Computed values

Within GGA-PBEsol, trigonal Zn2STe (P3m1) is found to have a bulk modulus of 60 GPa.